DFT results

## S atom elimination from ZrS$_2$ upon gas-phase electron capture to leave the ZrS⁻ anion
CCSD(T)//ωB97X-D3(BJ) results
remark: not checked against measurements
thermochemical reaction threshold ΔE(0 K): 3.56 eV

## amorphous oxide of In and Ga in the atomic ratio 2:1, O atom (bonded to 2 In and 2 Ga; to 1 In and 2 Ga without the defect; 2.85 Å from the defect) at an O vacancy holding one H (charge -1; as H on metal; the missing O was bonded to 2 In and 1 Ga; nearest metals In at 1.4 Å, In at 1.9 Å, Ga at 2.2 Å, In at 3.4 Å and In at 3.4 Å)
LAK on r2SCAN geometries results
remark: such values missed their lab check; a learned potential made the glass; metals trap two of the electrons, and in HSE06 such forms are almost never as stable as charge +1
¹⁷O C_Q: 2.34 MHz

## amorphous InGaZnO4 (cooled at 3 K/ps), O atom (bonded to 1 In, 1 Ga and 2 Zn at 1.84 to 2.20 Å), defect-free, quenched sample 5
r2SCAN results
remark: such values missed their lab check; a learned potential made the glass
¹⁷O C_Q: -2.14 MHz
quadrupolar asymmetry parameter η$_Q$: 0.19

## α-cristobalite SiO$_2$(101) surface with 4.9 single silanol groups per nm², band of the O-H stretch of hydrogen-bonded OH bonded to Si (the lower in wavenumber of 2 such; one mode per cell) at the reacting site after the step O-H* + HfCp(NMe2)3 → O-Hf(C5H5)(NMe2)2* + HNMe2, simulation cell of 1.6 nm²
r2SCAN+rVV10 results
remark: the product may have lower forms
mean bond distance of the stretching bonds: 1.023 Å
axial component of the bond's Cartesian interatomic force constant: 25.3 eV/Å²
H···N H-bond distance: 1.65 Å

## aqueous cleavage of the Si-Si bond of Si(BH3⁻)(SiH3)(OH)-SiH3 (a cluster model of silicon with boron) by OH⁻, plus 3 explicit H2O, etchant conc. 1 M, proceeding associatively
PBE0-D3(BJ)/SMD//B3LYP-D4 results
remark: this method missed its lab check; in ωB97M-V/SMD it lies below a neighboring minimum, so is no barrier from that side; continuum solvation is poor at so high a charge
relative Gibbs energy of TS2 (Si-Si cleavage, 25 °C, separated reactants = 0): 71.8 kJ mol⁻¹

## *CH$_3$NC(CH$_3$)NCH$_2$ + *O → *CH$_3$NC(CH$_3$)NCH + *OH on Co(0001)
harmonic transition-state theory on rev-vdW-DF2 results
remark: this method missed its lab check on barriers
log10(k$_f$/s⁻¹) at 200 °C, per site at unit coverages: 4.2
log10(k$_f$/s⁻¹) at 300 °C, per site at unit coverages: 5.8
log10(k$_f$/s⁻¹) at 400 °C, per site at unit coverages: 6.9
log₁₀(k_−1/s⁻¹), reverse step, per site with θ = 1 for each reacting adsorbate, T = 300 °C: 6.0

## gas-phase dissociative electron attachment e⁻ + InH(NMe3) → InH⁻ + NMe3
PBE0-D3(BJ)//ωB97X-D3(BJ) results
remark: not checked against measurements
thermochemical reaction threshold ΔE(0 K): 0.16 eV

## slab model of the orthorhombic Pbcn Hf$_{0.5}$Zr$_{0.5}$O$_2$ (010) surface (free-standing, 6 cation layers), indexed using lattice parameters 4.9, 5.7 and 5.2 Å, alternating planes of hafnium and zirconium, uptake of 2 H$_2$O per 26 Å² cell on each face
HSE06 on r2SCAN+rVV10 geometries results
remark: not checked against measurements; it may have no barrier to the lower form; sensitive to the arrangement of H; only metastable; the k-mesh can miss a band edge
EA (bulk band edge, higher-vacuum-level surface): 1.31 eV
electron affinity χ of the lower-E$_{vac}$ face, referenced to the bulk conduction band minimum: 0.73 eV

## gas-phase dissociation Zr(NHMe)(OMe)3 → Zr(NHMe)(OMe)2 + OCH3
PBE0-D3(BJ)//ωB97X-D3(BJ) results
remark: not checked against measurements
bond dissociation energy (BDE) at 0 K: 4.63 eV

## titanium disilicide (TiSi$_2$) [Cmcm], oxygen hopping between interstitial positions, along [010], the slowest diffusion direction
PBEsol + harmonic transition-state theory on rescaled r2SCAN geometries and vibrations results
remark: not checked against measurements; most of the impurity would be trapped at vacancies, so a measured diffusivity would be lower; reaching this path from the most stable site may cost more
base-10 logarithm of the diffusivity D (m²/s) at 100 °C: -19.7
base-10 logarithm of the diffusivity D (m²/s) at 400 °C: -13.5
base-10 logarithm of the diffusivity D (m²/s) at 800 °C: -10.7
apparent activation energy of the diffusion coefficient at 400 °C: 1.02 eV
base-10 logarithm of the Arrhenius prefactor for diffusion in m²/s at 400 °C: -5.9

## gas-phase reaction Ga(iPr)3 → GaH(iPr)2 + propene
transition-state theory on PBE0-D3(BJ) results
remark: not checked against measurements
log10 of the HPL rate constant k∞ in s⁻¹ at 200 °C: -1.8
log10 of the HPL rate constant k∞ in s⁻¹ at 300 °C: 0.8
log10 of the HPL rate constant k∞ in s⁻¹ at 400 °C: 2.7

## B solute at a symmetric Σ11 (113)/[1$\bar{1}$0] tilt boundary in BCC Mo, interstitial solute, areal density 3.04 nm⁻²
r2SCAN + Landauer transport results
remark: this method missed its lab check on pure metals' clean boundaries; may not be converged
solute-induced increase in specific grain boundary resistance: 0.074 fΩ m²
ASR (area-specific resistance): 0.932 fΩ m²
average electron reflection coefficient: 53.2 %
Landauer–Büttiker conductance per unit area: 0.5708 ×10¹⁵ S/m²

## amorphous oxide of Ga and Zn in the atomic ratio 2:1, O atom (bonded to 3 Ga at 1.83 to 1.93 Å), quenched structure 2, no defects
r2SCAN with semicore states results
remark: such values missed their lab check; a learned potential made the glass
¹⁷O C_Q: 3.61 MHz

## amorphous InGaZnO_x (In/Ga/Zn molar ratio 1/1/4), Zn atom (bonded to 5 O at 1.94 to 2.23 Å), quenched structure 3, no defects
r2SCAN results
remark: such values missed their lab check; a learned potential made the glass
zinc-67 quadrupolar coupling C_Q: 14.6 MHz
quadrupolar asymmetry parameter η$_Q$: 0.61

## nitrogen substituting for oxygen in amorphous indium gallium oxide with In:Ga = 1:2, O site, d(Ga–O) = 1.84, 1.88 Å and d(In–O) = 2.17 Å in the defect-free cell
HISS results
remark: a learned potential made the glass; not checked against measurements, and a related check on crystals missed; a single hole may be bound too weakly; one site in one model; includes a lasting rearrangement of the glass
charge-state transition level (+/0) under the CBM: 1.08 eV
charge-state transition level (+/0) referenced to the VBM: 2.65 eV

## amorphous InGaZnO_x (In/Ga/Zn molar ratio 1/1/2), In atom (bonded to 6 O; 3.78 Å from the defect) at interstitial H (charge +1; as a hydroxyl; nearest metals Zn at 2.3 Å, In at 2.6 Å, In at 2.8 Å, Ga at 2.8 Å and Zn at 3.3 Å)
r2SCAN results
remark: such values missed their lab check, which had only other elements; a learned potential made the glass
quadrupole coupling constant C_Q of ¹¹⁵In: 211 MHz
quadrupolar asymmetry parameter η$_Q$: 0.67

## substitutional Sb at the Al site 4.1 Å below the Al/Co-terminated CoAl(110) surface
rev-vdW-DF2 results
remark: this method missed its lab check on pure metals
ΔE$_{sub}$ (Sb from SbH$_3$(g) − 3/2 H$_2$(g), Al to Al(s)): 0.66 eV

## TiBr$_3$ + CH$_3$Br abstraction channel of the gas-phase TiBr$_4$ + CH$_3$ reaction
transition-state theory with Eckart tunneling on PW6B95-D3(BJ)//ωB97X-D3(BJ) results
remark: not checked against measurements
decadic logarithm of the reaction rate constant in cm³ per molecule per second at 100 °C in the high-pressure limit: -14.3
decadic logarithm of the reaction rate constant in cm³ per molecule per second at 200 °C in the high-pressure limit: -13.8
decadic logarithm of the reaction rate constant in cm³ per molecule per second at 300 °C in the high-pressure limit: -13.4
decadic logarithm of the reaction rate constant in cm³ per molecule per second at 400 °C in the high-pressure limit: -13.1

## zirconium mononitride (ZrN) [Fm$\bar{3}$m], silver diffusing by the vacancy mechanism, substitutional on the Zr site, paired with V_Zr
r2SCAN results
net atomic charge of Ag from Bader analysis, lowest-energy state: 0.45 e
magnetic moment of Ag in the lowest-energy state: 0.0 μB
ΔV$_{rel}$ (ground state): -0.6 Å^3
closest Ag-N contact in the lowest-energy structure: 2.41 Å

## gaseous Nb(NtBu)⁺, triplet, cation of: (tert-butylimido)niobium
r2SCAN-D4//ωB97X-D3(BJ) results
remark: the singlet is spin-contaminated, so the true gap is probably about twice this
E$_{el}$(S = 0) − E$_{el}$(S = 1): 0.34 eV

## the aqueous cleavage of the Si-N bond of SiH(OH)2-NHSiH3 (a cluster model of silicon nitride) by HF with H3O⁺, 3 further explicit waters, etchant at 1 mol/L, its parts already together, associative path
PBE0-D3(BJ)/SMD//B3LYP-D4 results
remark: this method missed its lab check; the change with temperature is unreliable; ωB97M-V's Si-N barriers are far below those from measured etch rates
log10 of the Eyring rate constant per bond (s⁻¹) at 80 °C and 1 M preassociated etchant: 7.1

## a bilayer of α-In2Se3-type Ga2Se3 (fourfold side down) on α-In2Se3-type Ga2Se3 (fourfold side up) in AcBbA BcCaB stacking, sites lettered from the bottom, anions in capitals
rev-vdW-DF2 results
remark: not checked against measurements
electrostatic potential jump from the vacuum below to the vacuum above: -25.0 mV
in-plane rigid-layer mode frequency: 12.2 1/cm
ω$_{LBM}$ (rigid layers): 22.4 1/cm
interlayer electrostatic potential difference (top minus bottom, averaged over each layer's atoms): -26.0 mV

## W(110) (clean surface), Cl atom (in Cl3W; bonded to W, and to W of the surface) of reacted WCl5 (split into Cl3W (on W) and 2 × Cl (on W)), coverage 0.88 × 10¹⁴ cm⁻²
PBEsol ΔSCF on r2SCAN+rVV10 geometries results
remark: not checked against measurements; other products may be lower
Cl 2p3/2 binding energy plus the adsorbate-free surface's work function minus the 2p3/2 binding energy of Cl bonded to H in gaseous HCl: -3.33 eV

## bare Si(100), with buckled dimers (p(2×2)), C atom (in C5H7O; bonded to 2 C, and to Si of the surface) of reacted acetylacetone (enol) (split into C5H7O (on Si) and OH (on Si)), coverage 0.85 per nm²
r2SCAN on r2SCAN+rVV10 geometries results
remark: other products may be lower; less sure, as electrons probably drifted into a level that the hole pulls down
Bader charge on C in the core-hole state, including the charge of the hole: -1.43 e
adsorbate's uptake of Bader electrons in response to core ionisation (overstates the charge transfer): 0.82

## one Ti atom on free-standing monolayer 1H-WS2 with two S vacancies, one in each face and as close as they can be, at the transition state for passing through
r2SCAN+rVV10 results
energy penalty for distorting the sheet: 5.84 eV

## fcc Rh Σ3(111)[1$\bar{1}$0] symmetric tilt GB (coherent twin) with Al solute, Rh-site substitution, solute areal density 1.33 nm⁻²
LAK + Landauer transport results
remark: the same calculation in r2SCAN missed its lab check on pure metals' clean boundaries; may not be converged
solute-induced increase in specific grain boundary resistance: 0.0819 fΩ m²
ASR (area-specific resistance): 0.149 fΩ m²
average electron reflection coefficient: 25.0 %
Landauer–Büttiker conductance per unit area: 1.678 ×10¹⁵ S/m²

## the first transition state in the aqueous cleavage of the Sc-O bond of Sc(OH)2(H2O)-OSc(OH)2(H2O) (a cluster model of Sc2O3) by H2O2 (keeping its O-O bond), 3 further explicit waters, etchant at 1 mol/L, a path on which the metal first binds the new group; at this point: Sc-O forms
ωB97M-V/SMD//B3LYP-D4 results
Wiberg bond index of the Sc–O bond to the leaving group: 0.46
partial charge on the central Sc from IAO population analysis: 1.40 e
IAO charge on the leaving O: -0.85 e
Wiberg bond index (WBI) for the incipient Sc–O bond: 0.05

## polar Pca2₁ phase of ZrO$_2$ with 12.5 cat.% Gd and compensating vacancies on 3.12% of O sites, (111) film, +2% biaxial strain, one Zr$_{28}$Gd$_4$O$_{62}$ SQS
r2SCAN+rVV10 results
remark: the polar phase is strongly distorted; a more distorted form of the stress-free polar phase is lower
density: 6.077 g/cc
effective frequency of the polar phonons: 233 1/cm

## bare TiN(100), surface Ti atom (bonded to 5 N, and to O of the adsorbate; 0.2 Å above the adsorbate-free surface's top heavy atom) beside intact adsorbed MeCHO, coverage 0.86 per nm²
r2SCAN ΔSCF on r2SCAN+rVV10 geometries results
remark: its lab check passed, but had no case like this; its calibration, in a metal, may not carry over
titanium 2p3/2 electron binding energy below the Fermi level after calibration against a single experimental peak: 455.49 eV

## gas-phase reaction Y(MeCp)3 + HF → Y(MeCp)2F + MeCpH
transition-state theory on ωB97M(2)//ωB97M-V results
remark: not checked against measurements; the reactants first form a complex; the barrier from the reactants' complex may be much higher
log10 k$_{eff}$ (s⁻¹) per molecule at 100 Pa co-reactant pressure and 200 °C: 6.3
log10 k$_{eff}$ (s⁻¹) per molecule at 100 Pa co-reactant pressure and 300 °C: 5.8
log10 k$_{eff}$ (s⁻¹) per molecule at 100 Pa co-reactant pressure and 400 °C: 5.4

## amorphous In-Ga-Zn oxide (In:Ga:Zn = 5:1:6), In atom (bonded to 6 O; to 5 O without the defect; 3.67 Å from the defect) at interstitial H (charge -1; as H on metal; nearest metals In at 1.9 Å, In at 2.0 Å, In at 2.2 Å, Zn at 2.9 Å and In at 3.5 Å)
r2SCAN results
remark: not checked against measurements; a learned potential made the glass; usually not the lowest form at this charge; includes a lasting rearrangement of the glass; without the cell's charged background, about 0.2 eV higher per unit of positive charge; with the core hole its sign may differ
initial-state chemical shift of the In 1s binding energy from its mean in the defect-free film: -0.47 eV
change in the atom's initial-state In 1s binding energy on introducing the defect: -0.58 eV

## c-CH(CH$_2$CH$_3$)CH$_2$CH$_2$CH$_2$CH$_2$/Ru(10$\bar{1}$1)
detailed balance with unit sticking on optB88-vdW//rev-vdW-DF2 results
remark: the same calculation in rev-vdW-DF2 missed its lab check on binding energies
log10 of the desorption rate constant in s⁻¹ at 200 °C: 5.7
log10 of the desorption rate constant in s⁻¹ at 300 °C: 7.6
log10 of the desorption rate constant in s⁻¹ at 400 °C: 8.9